DFT results

| compound | system | theory | remark | equilibrium charge state for EF = E_VBM of a-InGa3Zn2O8 [e] | stable charge q with the Fermi energy at the amorphous InGa3Zn2O8 conduction-band edge [e] |
|---|---|---|---|---|---|
| substitutional N on an O site with added H near the amorphous HfO2/amorphous InGa3Zn2O8 interface | distance from interface 1 into the amorphous InGa3Zn2O8: 0.6 Å | hybrid DFT (HSE06) | one site in one model; shallow levels aren't counted; the passivant doesn't stay bonded at the defect; includes a wider rearrangement of the stack; a more oxidized form may be more stable | 6 | 0.00 |